Simulation summary

adlayer of EtCp on Co(0001), 0.85 nm² cell; optB88-vdW//rev-vdW-DF2 (remark: not checked against measurements); mean formation energy per adsorbate (1.2 per nm², against CH4(g) and H2(g)): 5.38 eV; mean formation energy per adsorbate (2.4 per nm², against CH4(g) and H2(g)): 5.55 eV; mean formation energy per adsorbate (3.5 per nm², against CH4(g) and H2(g)): 6.05 eV; mean formation energy per adsorbate (4.7 per nm², against CH4(g) and H2(g)): 6.53 eV
reaction TiClBr(g) + e⁻ → TiCl⁺(g) + Br(g) + 2e⁻; ωB97M-V//ωB97X-D3(BJ) (remark: not checked against measurements); thermochemical threshold energy at 0 K: 11.20 eV
TaN (tantalum(III) nitride) (P-6m2), freestanding 2.16 nm (0001) film, 15 atomic layers, both faces Ta-terminated; PBEsol on rescaled r2SCAN geometries (remark: this method missed its lab check on elements' work functions); work function: 5.17 eV
hydroxylated α-Al2O3 (0001) facet with bridge-bonded OH at a surface concentration of 15.3/nm², surface Al atom (bonded to 5 O, and to N of the adsorbate; 1.2 Å below the adsorbate-free surface's top heavy atom) beside the adsorbed product of the step OH* + aniline → NHPh* + H2O, coverage 0.73 per nm²; HSE06 ΔSCF on r2SCAN+rVV10 geometries (remark: its calibration, in a metal, may not carry over; the product may have lower forms); core-level Al 2p3/2 binding energy (from the vacuum level of the adsorbate-free surface, calibrated to one measured line): 77.62 eV